Computed values

compound  case  theory  remark  ⁶⁷Zn quadrupolar coupling constant C_Q [MHz]  quadrupole asymmetry parameter η
amorphous InGaZnO4  Zn atom (neighbours O at 1.96, 1.96 and 1.99 Å; H at 1.60 Å; nearest metal Ga at 2.91 Å; 1.6 Å from the defect) at an O vacancy holding two H (charge 0; as two H on metals; the missing O was bonded to 3 In and 1 Zn; nearest metals Zn at 1.9 Å, In at 2.2 Å, In at 2.2 Å, In at 2.3 Å and Zn at 3.0 Å)  DFT (r2SCAN)  such values missed their lab check; a learned potential made the glass  -12.7  0.62